DFT results

Formula & Case & Theory & Remark & Activation energy for molecular desorption from the Arrhenius equation at 250 °C [eV] & log10 k$_{des}$ (k$_{des}$ in s⁻¹) for desorption of the intact molecule at 150 °C & log10 k$_{des}$ (k$_{des}$ in s⁻¹) for desorption of the intact molecule at 250 °C & log10 k$_{des}$ (k$_{des}$ in s⁻¹) for desorption of the intact molecule at 350 °C \\
\hline
OH-terminated amorphous HfO$_{2}$ (6.7 OH nm⁻²) & bis(cyclopentadienyl)dimethylhafnium adsorbed on a full inhibitor layer of aniline (bound by aniline + OH* → C6H6N* + H2O; 4.2 per nm²), less one molecule per cell,, lateral cell area: 1.19 nm² & transition-state theory on ωB97M-V//r2SCAN+rVV10 & not checked against measurements; one patch of a glass that a learned potential made; with estimated vibrations & 0.81 & 8.1 & 10.0 & 11.2 \\